First-principles data

According to hybrid DFT (HSE06), oxygen vacancy near the interface of silicon (001) with Si2N2O (4.0 Å from interface 1 in a-Si2N2O, coordinated by 2 Si) (remark: one site in one model; one charge is only metastable; this method missed its lab check) has a transition level above valence band of amorphous Si2N2O (+1/0) of 0.44 eV and a transition level below conduction band of amorphous Si2N2O (+1/0) of 4.57 eV.